Computed values

Crystal, Space group, Theory, Colour parameter L*, CIE 1976 a* coordinate, Color parameter b*, CIELAB chroma
Sc2CuSi3, Fmmm, r2SCAN meta-GGA, 79, 1, 6, 6
Pt2AsTe, R3m, r2SCAN+rVV10, 83, 1, 6, 6
LiEu2, I4/mmm, r2SCAN meta-GGA, 80, 0.00, 1, 1
Y6NiSe5, C2/m, r2SCAN meta-GGA, 57, 2, 2, 3
CaRu2Zn2B, P4/mmm, r2SCAN meta-GGA, 70, -3, -3, 5
Mn3Fe, Pmmm, r2SCAN meta-GGA, 78, 1, 1, 2
HfPdCu2, Pmmn, r2SCAN meta-GGA, 75, 0.00, 0.00, 1
La2TiPt3Si4, P-4m2, r2SCAN meta-GGA, 76, -3, 5, 6
Pd2CuAg2, C2/c, r2SCAN meta-GGA, 81, 0.00, 3, 3
MgSi, P21/m, r2SCAN meta-GGA, 77, -1, -5, 5
La4SnAsS2, P2/m, r2SCAN+rVV10, 62, 2, -3, 4
Cr4Al3, I4/mmm, r2SCAN meta-GGA, 78, 1, 0.00, 1
Mg4Zn2In, R-3m, r2SCAN meta-GGA, 93, -1, 2, 3
LaGa3Ge, Cmcm, r2SCAN meta-GGA, 84, 1, -1, 1
CaPd, Pnma, r2SCAN meta-GGA, 77, 1, 9, 9
Sc2Ti3Si4, P21/c, r2SCAN meta-GGA, 74, 0.00, 2, 2
SrAgZn2In, Imm2, r2SCAN meta-GGA, 88, -4, 12, 13
SrPdPtGe2, I-4m2, r2SCAN meta-GGA, 73, 4, 13, 14
SrPdSn2Si, I4mm, r2SCAN meta-GGA, 78, -1, -5, 5
Mg2ZrRh4Ge, P4/mmm, r2SCAN meta-GGA, 78, 0.00, 3, 3
SrMgRu2Ge2, P4mm, r2SCAN meta-GGA, 72, -5, 4, 6
Ba2Rh2In, C2/c, r2SCAN meta-GGA, 76, 2, 1, 2
ScMg2Pt, Cmcm, r2SCAN meta-GGA, 80, 0.00, 6, 6
Ta3Ru4Zn, P4/mmm, r2SCAN meta-GGA, 78, 1, -3, 3